Simulation summary

compound, symmetry, method, result
orthorhombic CaFeB₄, Pbam, r2SCAN meta-GGA, Fe 3d electron count per atom (filled states) 6.7; centroid of the occupied Fe 3d PDOS (EF = 0) -2.33 eV; B 2p electron count per atom (filled states) 2.7; centroid of the occupied B 2p PDOS (EF = 0) -3.95 eV
cubic Ta₃Zn₃N, Fd-3m, r2SCAN meta-GGA, Ta 5d electron count per atom (filled states) 4.1; centroid of the occupied Ta 5d PDOS (EF = 0) -2.73 eV; Zn 3d electron count per atom (filled states) 9.9; centroid of the occupied Zn 3d PDOS (EF = 0) -7.66 eV; N 2p electron count per atom (filled states) 4.1; centroid of the occupied N 2p PDOS (EF = 0) -6.62 eV
In16Sn12Bi, Cm, r2SCAN meta-GGA, In 5s electron count per atom (filled states) 1.3; centroid of the occupied In 5s PDOS (EF = 0) -4.79 eV; In 5p electron count per atom (filled states) 1.7; centroid of the occupied In 5p PDOS (EF = 0) -3.56 eV; Sn 5s electron count per atom (filled states) 1.5; centroid of the occupied Sn 5s PDOS (EF = 0) -6.83 eV
tetragonal Y₂Pd₅Sn₂, P4/mmm, r2SCAN meta-GGA, Y 4d electron count per atom (filled states) 1.9; centroid of the occupied Y 4d PDOS (EF = 0) -2.56 eV; Pd 4d electron count per atom (filled states) 9.4; centroid of the occupied Pd 4d PDOS (EF = 0) -3.05 eV; Sn 5s electron count per atom (filled states) 1.3; centroid of the occupied Sn 5s PDOS (EF = 0) -8.29 eV
tetragonal Pd₉Ag₂Sn, P4/mmm, r2SCAN meta-GGA, Sn 5p electron count per atom (filled states) 2.4; centroid of the occupied Sn 5p PDOS (EF = 0) -4.31 eV
orthorhombic ordered LaGe₀.₇₅Si₀.₂₅, Pmm2, r2SCAN meta-GGA, La 5d electron count per atom (filled states) 2.2; centroid of the occupied La 5d PDOS (EF = 0) -1.93 eV; La 4f electron count per atom (filled states) 0.1; centroid of the occupied La 4f PDOS (EF = 0) -1.66 eV; Ge 4s electron count per atom (filled states) 1.3; centroid of the occupied Ge 4s PDOS (EF = 0) -8.50 eV
orthorhombic Zr₆FeRu₅, Immm, r2SCAN meta-GGA, Zr 4d electron count per atom (filled states) 2.9; centroid of the occupied Zr 4d PDOS (EF = 0) -2.76 eV; Fe 3d electron count per atom (filled states) 6.9; centroid of the occupied Fe 3d PDOS (EF = 0) -1.65 eV; Ru 4d electron count per atom (filled states) 7.4; centroid of the occupied Ru 4d PDOS (EF = 0) -2.74 eV
orthorhombic NH₄CH₂O₂N, Ibam, r2SCAN+rVV10, C 2p electron count per atom (filled states) 1.5; VBM-referenced center of mass of the occupied C 2p partial DOS -5.34 eV; H 1s electron count per atom (filled states) 0.5; VBM-referenced center of mass of the occupied H 1s partial DOS -7.22 eV; O 2p electron count per atom (filled states) 4.8; VBM-referenced center of mass of the occupied O 2p partial DOS -2.30 eV
monoclinic CaPb₅Te₆, C2/m, r2SCAN+rVV10, Pb 6s electron count per atom (filled states) 1.9; VBM-referenced center of mass of the occupied Pb 6s partial DOS -7.46 eV; Pb 6p electron count per atom (filled states) 1.8; Te 5s electron count per atom (filled states) 1.8; VBM-referenced center of mass of the occupied Te 5s partial DOS -10.54 eV; Te 5p electron count per atom (filled states) 4.6
monoclinic Co₂FeSe₄, Cm, r2SCAN meta-GGA, Co 3d electron count per atom (filled states) 7.7; centroid of the occupied Co 3d PDOS (EF = 0) -1.98 eV; Fe 3d electron count per atom (filled states) 6.4; centroid of the occupied Fe 3d PDOS (EF = 0) -3.80 eV; Se 4p electron count per atom (filled states) 4.5; centroid of the occupied Se 4p PDOS (EF = 0) -3.85 eV
cubic Ba₄InNb₃O₁₂, Im-3m, r2SCAN meta-GGA, Nb 4d electron count per atom (filled states) 2.8; centroid of the occupied Nb 4d PDOS (EF = 0) -5.64 eV; O 2p electron count per atom (filled states) 5.0; centroid of the occupied O 2p PDOS (EF = 0) -5.23 eV
hexagonal GdAuSn, P6₃mc, r2SCAN meta-GGA, Gd 5d electron count per atom (filled states) 2.2; centroid of the occupied Gd 5d PDOS (EF = 0) -2.99 eV; Gd 4f electron count per atom (filled states) 7.1; centroid of the occupied Gd 4f PDOS (EF = 0) -6.07 eV; Au 5d electron count per atom (filled states) 9.6; centroid of the occupied Au 5d PDOS (EF = 0) -5.43 eV
hexagonal La₁₀In₃Sn₃, P-62m, r2SCAN meta-GGA, In 5p electron count per atom (filled states) 2.3; centroid of the occupied In 5p PDOS (EF = 0) -0.93 eV; Sn 5s electron count per atom (filled states) 1.4; centroid of the occupied Sn 5s PDOS (EF = 0) -6.90 eV; Sn 5p electron count per atom (filled states) 2.9; centroid of the occupied Sn 5p PDOS (EF = 0) -1.54 eV
La3RuAl, P-1, r2SCAN meta-GGA, La 5d electron count per atom (filled states) 2.2; centroid of the occupied La 5d PDOS (EF = 0) -1.68 eV; La 4f electron count per atom (filled states) 0.2; centroid of the occupied La 4f PDOS (EF = 0) -1.46 eV; Ru 4d electron count per atom (filled states) 7.4; centroid of the occupied Ru 4d PDOS (EF = 0) -2.20 eV
orthorhombic CaAg₂Sn, Pmmn, r2SCAN meta-GGA, Ag 4d electron count per atom (filled states) 9.9; centroid of the occupied Ag 4d PDOS (EF = 0) -5.22 eV; Sn 5s electron count per atom (filled states) 1.6; centroid of the occupied Sn 5s PDOS (EF = 0) -7.55 eV; Sn 5p electron count per atom (filled states) 3.8; centroid of the occupied Sn 5p PDOS (EF = 0) -2.44 eV
Cu3GaV4O14, P1, r2SCAN+U, V 3d electron count per atom (filled states) 2.9; VBM-referenced center of mass of the occupied V 3d partial DOS -5.22 eV; O 2p electron count per atom (filled states) 4.9; VBM-referenced center of mass of the occupied O 2p partial DOS -4.48 eV
cubic YFe₄In, F-43m, r2SCAN meta-GGA, In 5p electron count per atom (filled states) 2.7; centroid of the occupied In 5p PDOS (EF = 0) -2.91 eV
La2Ag5Zn5, Pmmm, r2SCAN meta-GGA, La 5d electron count per atom (filled states) 2.7; centroid of the occupied La 5d PDOS (EF = 0) -2.00 eV; La 4f electron count per atom (filled states) 0.1; centroid of the occupied La 4f PDOS (EF = 0) -2.20 eV; Ag 4d electron count per atom (filled states) 9.8; centroid of the occupied Ag 4d PDOS (EF = 0) -5.23 eV
triclinic C₁₇H₁₁N₅O₂, P-1, r2SCAN+rVV10, C 2p electron count per atom (filled states) 2.7; VBM-referenced center of mass of the occupied C 2p partial DOS -5.15 eV; H 1s electron count per atom (filled states) 0.7; VBM-referenced center of mass of the occupied H 1s partial DOS -6.06 eV; O 2p electron count per atom (filled states) 4.4; VBM-referenced center of mass of the occupied O 2p partial DOS -3.87 eV
Nd2Zn6Ge3, P-62m, r2SCAN meta-GGA, Ge 4p electron count per atom (filled states) 3.7; centroid of the occupied Ge 4p PDOS (EF = 0) -3.38 eV
tetragonal LiNiAlF₆, P4₂nm, r2SCAN+U, Ni 3d electron count per atom (filled states) 8.1; VBM-referenced center of mass of the occupied Ni 3d partial DOS -1.35 eV; Al 3p electron count per atom (filled states) 0.5; VBM-referenced center of mass of the occupied Al 3p partial DOS -4.25 eV; F 2p electron count per atom (filled states) 5.7; VBM-referenced center of mass of the occupied F 2p partial DOS -2.91 eV
monoclinic BaBi₂O₄, C2/m, r2SCAN+rVV10, Ba 5p electron count per atom (filled states) 5.9; VBM-referenced center of mass of the occupied Ba 5p partial DOS -10.24 eV; Bi 6s electron count per atom (filled states) 1.6; VBM-referenced center of mass of the occupied Bi 6s partial DOS -8.09 eV; Bi 6p electron count per atom (filled states) 1.6; VBM-referenced center of mass of the occupied Bi 6p partial DOS -2.82 eV
tetragonal BaYPd₂, P4/mmm, r2SCAN meta-GGA, Ba 5p electron count per atom (filled states) 5.9; centroid of the occupied Ba 5p PDOS (EF = 0) -14.09 eV; Y 4d electron count per atom (filled states) 2.0; centroid of the occupied Y 4d PDOS (EF = 0) -2.54 eV; Pd 4d electron count per atom (filled states) 9.5; centroid of the occupied Pd 4d PDOS (EF = 0) -3.06 eV
hexagonal Tl₃AsSeS₃, P6₃, r2SCAN+rVV10, Se 4p electron count per atom (filled states) 4.4; VBM-referenced center of mass of the occupied Se 4p partial DOS -1.77 eV; S 3p electron count per atom (filled states) 4.5; VBM-referenced center of mass of the occupied S 3p partial DOS -2.03 eV